Calculated properties

| Crystal | Space group | System | Theory | Remark | Result |
|---|---|---|---|---|---|
| CH3-terminated amorphous SiO2 (4.1 Si-CH3 nm⁻²) | - | surface C atom (bonded to 3 H, and to C of the adsorbate; 1.4 Å above the adsorbate-free surface's top heavy atom) beside reacted acetone (turned into C4H9O (with CH3 from the slab, on Si)), coverage 0.69 × 10¹⁴ cm⁻² | r2SCAN on r2SCAN+rVV10 geometries | one small patch, and a learned potential made the glass; other products may be lower | Bader charge of C (ground state) 0.04 e; Bader charge of C (with the core hole, counting its charge) -1.10 e |
| corundum (aluminum oxide) | - | complex formed by C replacing O and N replacing O (C_O–N_O), charge +3, atom: C with 1 N at 1.29 Å, 1 O at 1.47 Å and 2 Al at 2.18 to 2.22 Å, part of the defect | r²SCAN | - | Bader charge of C (ground state) 0.58 e |
| bare Mo(110) | - | C atom (in C10H9ClHf; bonded to H, 2 C and Hf; one of 7 alike) of reacted HfCp2Cl2 (split into C10H9ClHf (on Mo), H (on Mo) and Cl (on Mo)), coverage 0.89 per nm² | r2SCAN on r2SCAN+rVV10 geometries | other products may be lower | Bader charge of C (ground state) -0.13 e; Bader charge of C (with the core hole, counting its charge) -1.30 e; adsorbate's gain of Bader electrons with the core hole (which overstates the charge transfer) 0.85; range of the initial-state C 1s shifts over the like atoms (highest less lowest) 0.36 eV |
| pristine ruthenium (0001) substrate | - | C atom (in CH3; bonded to 3 H, and to 3 Ru of the surface) of reacted AlMe2Cl (split into CH3Al (on Ru), CH3 (on Ru) and Cl (on Ru)), coverage 0.99 × 10¹⁴ cm⁻² | r2SCAN on r2SCAN+rVV10 geometries | other products may be lower | Bader charge of C (ground state) -0.47 e; Bader charge of C (with the core hole, counting its charge) -1.19 e; adsorbate's gain of Bader electrons with the core hole (which overstates the charge transfer) 0.70 |
| Ir (iridium) | Fm-3m | interstitial C (C_i) diffusion, at the top of the highest barrier on the 3D diffusion pathway, 3 Ir neighboring C | r²SCAN | - | Bader charge of C -0.46 e; Bader volume of C 6.5 Å³ |
| Si(100)-(2×1), with one F on each dimer atom | - | C atom (in C4H10Ga; bonded to 3 H and C; one of 2 alike) of reacted GaEt3 (split into C4H10FGa (with F from the slab, with no bond to the surface) and C2H5 (on Si)), coverage 0.85 per nm² | r2SCAN on r2SCAN+rVV10 geometries | other products may be lower | Bader charge of C (ground state) 0.04 e; Bader charge of C (with the core hole, counting its charge) -1.10 e; adsorbate's gain of Bader electrons with the core hole (which overstates the charge transfer) 0.10; range of the initial-state C 1s shifts over the like atoms (highest less lowest) 0.18 eV |
| bare TiN(100) | - | C atom (bonded to 3 H and N; one of 8 alike) of intact adsorbed Zr(NMe2)4, coverage 0.86 per nm² | r2SCAN on r2SCAN+rVV10 geometries | - | Bader charge of C (ground state) 0.35 e; range of the initial-state C 1s shifts over the like atoms (highest less lowest) 0.60 eV |
| amorphous HfO2 with 6.7 OH per nm² | - | C atom (bonded to 3 H and C) of intact adsorbed EtI, coverage 0.84 per nm² | r2SCAN on r2SCAN+rVV10 geometries | one small patch, and a learned potential made the glass | Bader charge of C (ground state) 0.04 e; Bader charge of C (with the core hole, counting its charge) -1.09 e; adsorbate's gain of Bader electrons with the core hole (which overstates the charge transfer) 0.08 |
| β-Si3N4 (0001) facet functionalized with NH2 at 6.0/nm² and NH at 6.0/nm² | - | C atom (in C9H17N2Zr; bonded to H, 2 C and Zr; one of 5 alike) of the adsorbed product of the step N-H* + ZrCp(NMe2)3 → N-Zr(C5H5)(NMe2)2* + HNMe2, coverage 0.67 × 10¹⁴ cm⁻² | r2SCAN on r2SCAN+rVV10 geometries | the product may have lower forms | Bader charge of C (ground state) -0.15 e; Bader charge of C (with the core hole, counting its charge) -1.27 e; adsorbate's gain of Bader electrons with the core hole (which overstates the charge transfer) 0.13; range of the initial-state C 1s shifts over the like atoms (highest less lowest) 0.14 eV |
| bare Rh(111) | - | C atom (bonded to 3 H and Al) of intact adsorbed AlMe2Cl, coverage 1.01 per nm² | r2SCAN on r2SCAN+rVV10 geometries | partly dissociated, with a bond stretched by over 18%; at best metastable, as a reacted form is lower | Bader charge of C (ground state) -0.71 e; Bader charge of C (with the core hole, counting its charge) -1.36 e; adsorbate's gain of Bader electrons with the core hole (which overstates the charge transfer) 0.50 |